Calculated properties

Compound & Case & Theory & Remark & ΔE$_{seg}$ of Si from the film centre (favourable if < 0) [eV per Si] \\
\hline
unsupported ($\bar{1}$11) nanosheet comprising 6 cationic layers of m-ZrO$_2$ (P21/c) & bare 2×1 supercell of 89 Å² with 1 Si substituting for Zr, dopants in the surface cation layer & one-shot HSE06 on r2SCAN+rVV10 orbitals and geometries & the same calculation in r2SCAN+rVV10 missed its lab check & -1.428 \\